LaY2In in I-4m2 by PBEsol -> energy of formation -0.28 eV/atom
SiBiTe3 in P-31m by vdW-DF-C09 -> energy of formation -0.17 eV/atom
Sr2MgS2I2 in I4/mmm by HSE06 -> energy of formation -1.88 eV/atom
MgCdZn3Te5 in Imm2 by WC (remark: doubtful: it includes the strain energy of another functional's geometry) -> energy of formation -0.39 eV/atom
Sr2ScZrO6 in P21/c by r2SCAN -> energy of formation -3.31 eV/atom
Au2Ga2Sn in P63/mmc by r2SCAN+SOC -> energy of formation -0.22 eV/atom
AgInS2 in Pmn21 by HSE06 (remark: doubtful: it includes the strain energy of another functional's geometry) -> energy of formation -0.47 eV/atom
Ta3MnRu2 in P4/mmm by HSE06 (remark: doubtful: it includes the strain energy of another functional's geometry) -> energy of formation -0.20 eV/atom
Ba8La in I4/mmm by MACE-MPA-0 (machine-learned potential) -> energy of formation 0.08 eV/atom
TlAuI6 in C2/m by vdW-DF2 (remark: doubtful: it includes the strain energy of another functional's geometry) -> energy of formation -0.49 eV/atom
Sr2Pd5AuGa2 in P4mm by LDA (remark: doubtful: it includes the strain energy of another functional's geometry) -> energy of formation -0.60 eV/atom
Sc3Pt2Al in Immm by r2SCAN+SOC (remark: doubtful: it includes the strain energy of another functional's geometry) -> energy of formation -1.09 eV/atom
Ag7AuAlGeSb in Cm by LDA (remark: doubtful: it includes the strain energy of another functional's geometry) -> energy of formation 0.02 eV/atom
LaAuSi in P-6m2 by r2SCAN+D3(BJ) (remark: doubtful: it includes the strain energy of another functional's geometry) -> energy of formation -0.94 eV/atom
Sb2SeTe2 in P-1 by r2SCAN+D3(BJ) -> energy of formation -0.18 eV/atom
Mg2Zn3S4Se in Imm2 by PBEsol -> energy of formation -1.01 eV/atom
Cd2Nb2O7 in C2/m by SevenNet-l3i5 (machine-learned potential) -> energy of formation -2.05 eV/atom
Mg8In6AlCd in I4/mmm by vdW-DF-cx (remark: doubtful: it includes the strain energy of another functional's geometry) -> energy of formation -0.10 eV/atom
Cu4Zn2Sn2SeS3Te4 in Cm by optPBE-vdW (remark: doubtful: it includes the strain energy of another functional's geometry) -> energy of formation -0.32 eV/atom
Y2Rh2In in Immm by PBEsol -> energy of formation -0.77 eV/atom
SnPt2O6 in C2/m by r2SCAN+D3(BJ) -> energy of formation -0.95 eV/atom
BaSb2O6 in P-31m by PBEsol -> energy of formation -2.02 eV/atom
Nb2IrS6 in C2/m, two-dimensional crystal, thickness 1 layer by vdW-DF (remark: doubtful: it includes the strain energy of another functional's geometry) -> energy of formation -0.87 eV/atom
KAg2 in P63/mmc by OFR2 (remark: doubtful: it includes the strain energy of another functional's geometry) -> energy of formation 0.04 eV/atom
InGa4PSb4 in R3m by r2SCAN+SOC (remark: doubtful: it includes the strain energy of another functional's geometry) -> energy of formation -0.21 eV/atom
MnGa2O4 in C2/m by HSE06 (remark: not the ground state) -> energy of formation -1.88 eV/atom
La2PtPd2 in Immm by LDA (remark: doubtful: it includes the strain energy of another functional's geometry) -> energy of formation -0.83 eV/atom
Ba2Mg2BiSbH2 in P21/m by WC -> energy of formation -0.80 eV/atom
MgPt5Al2 in I4/mmm by MACE-MPA-0 (machine-learned potential) -> energy of formation -0.88 eV/atom
ordered Cd0.25Hg0.75S in P-43m by PET-MAD-S 1.6 (machine-learned potential) -> energy of formation -0.38 eV/atom
MgSc2Ir in Fm-3m by r2SCAN -> energy of formation -0.63 eV/atom
TiPd2Zn3 in P4mm by PBEsol -> energy of formation -0.42 eV/atom